## SrRu3O9 (space group P21/m), 99Ru Mössbauer spectrum
r2SCAN meta-GGA results
⟨δ⟩ relative to Ru metal: 0.11 mm/s

## ordered BaTe$_{0.2}$S$_{0.8}$ (space group C2/m)
r2SCAN+rVV10 results
shear modulus: 24.3 GPa
elastic modulus: 61.1 GPa
Poisson coefficient: 0.26
volumetric mass density: 4.53 g/cm3
bulk modulus under hydrostatic loading: 42.2 GPa
universal anisotropy index (5G_V/G$_{R}$ + K$_{V}$/K$_{R}$ − 6): 1.0

## LaGaN (space group Cmcm)
r2SCAN meta-GGA results
lanthanum 5d occupation number per atom: 1.6
occupied La 5d band centre relative to E$_{F}$: -3.18 eV
lanthanum 4f occupation number per atom: 0.2
occupied La 4f band centre relative to E$_{F}$: -2.42 eV
gallium 4s occupation number per atom: 0.9
occupied Ga 4s band centre relative to E$_{F}$: -7.31 eV

## Mg14TiVO16 (space group P4/mmm)
r2SCAN+U results
in-plane electron effective mass m*$_{ab}$: 0.37 m0
c-axis electron effective mass: 0.38 m0

## PdCu$_{2}$Au$_{2}$ (space group Cmc2$_{1}$)
r2SCAN meta-GGA results
volume-normalised absorption cross-section of a small spherical particle in water over 400–700 nm: 21 μm²/μm³
volume-normalised absorption cross-section of a small spherical particle in water over 700–1350 nm: 5.2 μm²/μm³

## Ta$_{3}$WRu$_{2}$ (space group P4/mmm)
r2SCAN meta-GGA results
reflectance at a wavelength of 450 nm: 57 %
reflectance at a wavelength of 550 nm: 58 %
reflectance at a wavelength of 633 nm: 59 %
reflectance at a wavelength of 650 nm: 59 %

## BaCa$_{2}$MgSi$_{2}$O$_{8}$ (space group P$\bar{3}$)
r2SCAN meta-GGA results
average atomic basin volume of barium from Bader analysis: 22.2 Å³
average atomic basin volume of calcium from Bader analysis: 11.7 Å³
average atomic basin volume of magnesium from Bader analysis: 4.5 Å³
average atomic basin volume of silicon from Bader analysis: 2.8 Å³
average atomic basin volume of oxygen from Bader analysis: 14.7 Å³

## FeRh$_{3}$Pt$_{12}$ (space group P4/mmm)
r2SCAN meta-GGA results
first-neighbor distance r(Fe–Pt): 2.73 Å
smallest platinum–platinum separation d$_{min}$: 2.73 Å
first-neighbor distance r(Rh–Pt): 2.74 Å

## C$_{15}$H$_{13}$F$_{2}$NO$_{4}$ (space group P$\bar{1}$)
r2SCAN+rVV10 results
m$_{e}$*: 5.90 m0

## CoNi$_{5}$Ir$_{2}$ (space group Pbam)
r2SCAN meta-GGA results
total magnetic moment per atom: 0.98 Bohr magnetons per atom

## Nb3SeS3 (space group P63/m)
r2SCAN meta-GGA results
volume-normalised absorption cross-section of a small spherical particle in water over 400–700 nm: 12 μm²/μm³
volume-normalised absorption cross-section of a small spherical particle in water over 700–1350 nm: 3.8 μm²/μm³

## YMgSi$_{2}$ (space group I4$_{1}$/amd)
r2SCAN meta-GGA results
interband part of Im ε(ω) at a photon energy of 0.5 eV: 66
interband part of Im ε(ω) at a photon energy of 0.75 eV: 41
interband part of Im ε(ω) at a photon energy of 1 eV: 31
interband part of Im ε(ω) at a photon energy of 1.25 eV: 29
interband part of Im ε(ω) at a photon energy of 1.5 eV: 24
interband part of Im ε(ω) at a photon energy of 2 eV: 21